When copper incorporated on the molybdenum sublattice (Cu_Mo) in wolframite-type nickel molybdate [P2/c, no. 13] (1 in 4) is calculated with DFT-r2SCAN (remark: not the ground state), the unit cell dimension a is 4.441 Å, the unit cell dimension b is 5.494 Å, the lattice parameter c is 4.892 Å, the mean dopant-site bond length (CN = 6) is 2.021 Å and the change in average atomic volume is -5.153 %.
We ran DFT-r2SCAN on a neutral Sn vacancy (next to 2 C) in Sn2Ge5C [Pm] (32-atom cell) and found that its density of states within about 0.4 eV of the Fermi energy is 0.222 states/eV per atom.
We ran DFT-HSE06 on copper incorporated on the zinc sublattice (Cu_Zn) (next to 4 Te) in HgSeTeZn [P-4m2, no. 115] (1 in 8) (remark: doubtful: it includes the strain energy of another functional's geometry) and found that its energy of substitution is 1.2 eV.
We ran PBEsol+DMFT on a slab model of the (110) surface of iron tetraphosphide (about 9 Å thick, with As for the outermost P) and found that its highest long-lived on-site d-electron moment in the paramagnetic (PM) phase is 0.020 μB and its largest unscreened (instantaneous) d-shell local moment is 1.564 μB.
When Mn substituting for Fe in NaLa2FeO6 [R-3] (1 in 4) is calculated with DFT-r2SCAN (remark: doubtful), the energy of substitution is -0.7 eV.
We ran DFT-PBEsol on AgRbS3 [C2/c, no. 15] and found that its theoretical Eg is 1.0 eV.
When a (11-20) slab of strontium hexafluorotitanate [R-3m, no. 166] (7.2 Å film) is calculated with DFT-HSE06, the specific surface energy is 0.1 J/m².
When a neutral In vacancy (6-fold site) in In3Au3PdSn2 [P3m1] (36-atom cell) is calculated with r²SCAN+SOC, the density of states within about 0.4 eV of the Fermi energy is 0.359 states/eV per atom.